Calculated properties

Task: estimate the r2SCAN+rVV10 result for the (11-1) surface plane of triclinic GaS2 (P-1) (terminated by S over Ga).
Answer: surface energy 0.34 J m⁻²

Q: What does r2SCAN meta-GGA give for the (10-10) surface plane of 1T-lithium titanium disulfide (terminated by S over LiTi)?
A: The surface energy is 0.70 J m⁻².

Task: estimate the r2SCAN meta-GGA result for the (0001) surface plane of rhombohedral ScCrS3 (R-3) (terminated by Sc over 3 S).
Answer: surface energy 0.32 J m⁻²

Task: estimate the r2SCAN meta-GGA result for the (010) surface of Bi2Te2O7 (C2/m) (ending in Bi over 2 O).
Answer: surface energy 0.39 J m⁻²

Task: estimate the r2SCAN+rVV10 result for the (010) surface plane of monoclinic CdZn2Se3 (Cc) (terminated by CdZnSe over Se).
Answer: surface energy 0.52 J m⁻²

Q: What does r2SCAN meta-GGA give for the (11-20) surface plane of rhombohedral yttrium cyanamide (R-3c) (terminated by CN2 (out of CN4) over 2 N (out of CN4) and 2 C)?
A: The surface energy is 0.73 J m⁻².

Q: What does r2SCAN+rVV10 give for the (-111) surface plane of triclinic C13H13AgN4O3S (P-1) (terminated by H (out of C2H) over O (out of OH), half a plane of C2H2, H (out of OH), 2 C (out of C2H) and H)?
A: The surface energy is 0.14 J m⁻².

Task: estimate the r2SCAN meta-GGA result for the (110) surface plane of monoclinic thorium titanate (C2/c) (terminated by O over O and Ti).
Answer: surface energy 0.93 J m⁻²

Q: What does r2SCAN+rVV10 give for the (010) surface plane of triclinic Y5GaS9 (P-1) (terminated by Y over Ga)?
A: The surface energy is 0.85 J m⁻².

Task: estimate the r2SCAN+rVV10 result for the (100) surface plane of monoclinic Ba3Cd2As4 (C2/m) (terminated by As over Cd).
Answer: surface energy 0.89 J m⁻²

Task: estimate the r2SCAN meta-GGA result for the (11-22) surface plane of hexagonal LiEu4(CN2)3I3 (P63/mmc) (terminated by half a plane of Eu over half a plane of I, half a plane of N, half a plane of LiC, half a plane of N, half a plane of I, half a plane of Eu and N).
Answer: surface energy 0.51 J m⁻²

Task: estimate the r2SCAN meta-GGA result for the (20-1) surface plane of monoclinic niobium diphosphide (C2/m) (terminated by P over P and Nb).
Answer: surface energy 1.49 J m⁻²

Task: estimate the r2SCAN meta-GGA result for the (10-10) surface plane of hexagonal Ba3Ir(CN)3 (P63/m) (terminated by N over Ba).
Answer: surface energy 0.48 J m⁻²

Task: estimate the r2SCAN meta-GGA result for the (010) surface plane of triclinic SrBi2B4O10 (P-1) (terminated by half a plane of O over B).
Answer: surface energy 0.55 J m⁻²

Task: estimate the r2SCAN meta-GGA result for the (100) surface plane of tetragonal GaCrSnO6 (P42nm) (terminated by 3 O over GaCrSn).
Answer: surface energy 0.77 J m⁻²

Q: What does r2SCAN meta-GGA give for the (10-11) surface of V2GaC (P63/mmc) (ending in half a plane of C over Ga)?
A: The surface energy is 2.42 J m⁻².

Task: estimate the r2SCAN meta-GGA result for the (20-1) surface of GaVO4 (C2/m) (ending in O over V and O).
Answer: surface energy 0.83 J m⁻²

Q: What does r2SCAN meta-GGA give for the (01-12) surface plane of rhombohedral Y2Mg17 (R-3m) (terminated by half a plane of Mg over 3 Mg and 3 Mg)?
A: The surface energy is 0.87 J m⁻².

Task: estimate the r2SCAN+U result for the (100) surface plane of tetragonal CrGeSbO6 (P42nm) (terminated by 3 O over CrGeSb).
Answer: surface energy 1.49 J m⁻²

Task: estimate the r2SCAN meta-GGA result for the (111) surface plane of cubic Ni2AlO4 (Fd-3m) (terminated by half a plane of Ni over Al).
Answer: surface energy 1.87 J m⁻²

Q: What does r2SCAN+rVV10 give for the (010) surface plane of orthorhombic silicon monotelluride (Cmc21) (terminated by Te over Si)?
A: The surface energy is 0.16 J m⁻².

Task: estimate the r2SCAN meta-GGA result for the (110) surface plane of orthorhombic Ca2PdPtZn (Imm2) (terminated by half a plane of Zn over Ca).
Answer: surface energy 1.02 J m⁻²

Task: estimate the r2SCAN+rVV10 result for the (100) surface plane of monoclinic Ba3Sn2P4 (P21/c) (terminated by Ba (out of BaSn) over half a plane of P, half a plane of P, Sn, 2 Ba, Sn (out of BaSn) and P) (remark: The ionisation energy lies outside the usual range, so it may be wrong).
Answer: surface energy 0.85 J m⁻²

Q: What does r2SCAN meta-GGA give for the (100) surface of AgScCr2O8 (I-4m2) (ending in O over O and AgScCr2O4)?
A: The surface energy is 0.19 J m⁻².